DFT results

## CrSnO2 [P63/mmc]
MVS results
magnetic moment per atom: 0.7 μB per atom

## ZrV2NbN4 [P4/mmm]
GGA-PBEsol results
remark: not the ground state
magnetic moment per atom: 0.1 μB per atom